First-principles data

compound  space group  method  formation enthalpy [eV per atom]
trifluoroiodomethane  Cmce  r2SCAN+rVV10  -1.33